Within optB86b-vdW, FrTlIBr (P2/m) is found to have an energy of mixing from FrTlBr2 and FrTlI2 in the R-3m structure of 16.23 meV/atom.